Computed values

Formula	System	Theory	Remark	Quadrupole coupling eQVzz/h of ⁵⁵Mn [MHz]	Field-gradient asymmetry η
gallium nitride	cadmium–manganese defect pair (CdGa–MnGa), charge -1, spin 2, about Cs symmetry, nucleus: Mn with 4 N at 1.87 to 2.01 Å, part of the defect and with the most spin	HSE	not checked against measurements	-33.7	0.86